DFT results

CaAs2 (P2_1/m) was studied in r²SCAN, where its K_0 equals 51 GPa.
Within r²SCAN, GaPd2Y (Pnma) is found to have a K_0 of 119 GPa.
Within r²SCAN, GaTaIr2 (P4/mmm) is found to have a K_0 of 274 GPa.
Within r2SCAN+U, MnLiCs2O4 (Cmc2_1) is found to have a K_0 of 33 GPa.
Within r²SCAN, PtLaSi3 (I4mm) is found to have a K_0 of 124 GPa.
Ca3Ni2O6 (I4/mmm) was studied in r2SCAN+U, where its K_0 equals 131 GPa.
Within r²SCAN, ZrHg3 (Pm-3m) is found to have a K_0 of 95 GPa.
Within r²SCAN, PdNi2Sc2 (P4/mbm) is found to have a K_0 of 124 GPa.
Within r²SCAN, Al7Cu16Zr6 (Fm-3m) is found to have a K_0 of 142 GPa.
AlRu5Ti4 (P4/mmm) was studied in r²SCAN, where its K_0 equals 228 GPa.
Within r²SCAN, MnAgOTe (P4/nmm) is found to have a K_0 of 67 GPa.
InHf6N (R-3) was studied in r²SCAN, where its K_0 equals 131 GPa.
Within r2SCAN+U, FeLiSe4O10 (Pnc2) is found to have a K_0 of 57 GPa.
Within r2SCAN+rVV10, C4H14Br2N2 (P2_1/c) is found to have a K_0 of 16 GPa.
CuC5N2H5I (P-1) was studied in r2SCAN+rVV10, where its K_0 equals 21 GPa.
Within r2SCAN+rVV10, ordered Sr1.5Ca0.5Sb (Immm) is found to have a K_0 of 32 GPa.
SnGa3Ru4 (P4/mmm) was studied in r²SCAN, where its K_0 equals 216 GPa.
Within r²SCAN, CuLaSrSi3 (Fmmm) is found to have a K_0 of 80 GPa.
GaNi4La2Si (P-3m1) was studied in r²SCAN, where its K_0 equals 102 GPa.
Within r²SCAN, CoRu2Ga3 (P4/mmm) is found to have a K_0 of 200 GPa.
Within r²SCAN, Al2InAu2 (P6_3/mmc) is found to have a K_0 of 102 GPa.
SnZn2Ca5 (I4/mcm) was studied in r²SCAN, where its K_0 equals 33 GPa.
Au2Cu3Y (P6/mmm) was studied in r²SCAN, where its K_0 equals 129 GPa.
Within r²SCAN, GaNi2La2 (C2/c) is found to have a K_0 of 77 GPa.